Simulation summary

| Compound | Symmetry | System | Functional | Remark | Result |
|---|---|---|---|---|---|
| CdS2Sn | P4/mmm, #123 | - | DFT-r2SCAN | - | density of states within about 0.2 eV of the Fermi energy 0.158 states/eV per atom; Fermi-surface average of vF 6.885 10⁵ m/s |
| As4BeGe2Zn | I-4, #82 | -1% uniaxial strain along [110] | DFT-HSE06 | without LO-TO splitting | highest Γ-point phonon frequency 522 cm⁻¹ |
| ScCuOTe | P4/nmm | - | DFT-r2SCAN | - | formation energy per atom -1.86 eV/atom |
| TaNi2 | I4/mmm | - | AM05 | - | density of states within about 0.4 eV of the Fermi energy 0.497 states/eV per atom |
| Heusler Co2FeGa | - | -1.5% uniaxial strain along [111] | DFT-PBEsol | - | density of states within about 0.2 eV of the Fermi energy 0.288 states/eV per atom; Fermi-surface average of vF 5.874 10⁵ m/s; spin polarization P close to the Fermi level 50.32 %; highest spin magnetic moment among all atomic sites 2.752 Bohr magnetons; total energy per atom referenced to zero strain 3.017 meV atom⁻¹; longitudinal stress in uniaxial tension (+) or compression (−) -5.836 GPa |
| BeHPSr | P3m1, #156 | - | DFT-r2SCAN | - | calculated band-gap energy 1.73 eV |
| Cl4CsF2KMn | I-4m2, #119 | - | rMS-RPBEl | - | formation energy per atom -1.82 eV/atom |
| AgAuS2 | C2/m, #12 | +2% uniaxial strain along [100] | rVV10 | without LO-TO splitting | highest Γ-point phonon frequency 304 cm⁻¹ |
| CsHgKO2 | I4mm, #107 | - | LAK | - | formation energy per atom -1.13 eV/atom |
| AtO2Ta | Cmcm, #63 | - | HISS | - | calculated direct band gap 1.517 eV |
| HfZrAl4 | F-43m | - | PET-MAD-S 1.6 (machine-learned potential) | - | formation energy per atom -0.55 eV/atom |
| BiSnTe3 | R-3, #148 | - | DFT (LDA) | - | formation energy per atom -0.14 eV/atom |